We ran r²SCAN on HfZrAl3 (Cc) (2 + 2 superlattice) and found that its mean distance from Zr to its 13 nearest neighbours is 3.082 Å and its mean distance from Hf to its 13 nearest neighbours is 3.081 Å.